Computed values

## Sr2MnVO6 (C2/m)
PBE+U results
theoretical Eg sampled on the k-grid (possibly larger than the full-zone gap, set to 0 when less than 0.1 eV): 0.12 eV

## MnZn2O3 (Immm)
PBE+U results
theoretical Eg sampled on the k-grid (possibly larger than the full-zone gap, set to 0 when less than 0.1 eV): 0.39 eV

## Sr2GdAs2P4 (P21/c)
PBE+U results
theoretical Eg sampled on the k-grid (possibly larger than the full-zone gap, set to 0 when less than 0.1 eV): 0.00 eV

## Ba4SrV5O15 (P1)
DFT-r2SCAN results
theoretical Eg sampled on the k-grid (possibly larger than the full-zone gap, set to 0 when less than 0.1 eV): 0.26 eV

## Na2NiGe2O6 (Fdd2)
DFT-r2SCAN results
theoretical Eg sampled on the k-grid (possibly larger than the full-zone gap, set to 0 when less than 0.1 eV): 1.93 eV

## La2YCr3O9 (P63cm)
DFT-r2SCAN results
theoretical Eg sampled on the k-grid (possibly larger than the full-zone gap, set to 0 when less than 0.1 eV): 0.20 eV

## Fe2Zn4GeSi (P-3m1)
DFT-PBE results
theoretical Eg sampled on the k-grid (possibly larger than the full-zone gap, set to 0 when less than 0.1 eV): 0.00 eV

## SrFe2Al2O7 (C2/c)
DFT-r2SCAN results
theoretical Eg sampled on the k-grid (possibly larger than the full-zone gap, set to 0 when less than 0.1 eV): 2.47 eV

## Cs2Ni2O3F2 (C2/m)
DFT-r2SCAN results
theoretical Eg sampled on the k-grid (possibly larger than the full-zone gap, set to 0 when less than 0.1 eV): 0.82 eV

## Pr3RuNi (P63/m)
DFT-PBE results
remark: 4f levels left out
theoretical Eg sampled on the k-grid (possibly larger than the full-zone gap, set to 0 when less than 0.1 eV): 0.00 eV

## ScCoSi (Pnma)
DFT-PBE results
theoretical Eg sampled on the k-grid (possibly larger than the full-zone gap, set to 0 when less than 0.1 eV): 0.00 eV

## LiBaMnF6 (Cc)
DFT-r2SCAN results
theoretical Eg sampled on the k-grid (possibly larger than the full-zone gap, set to 0 when less than 0.1 eV): 1.05 eV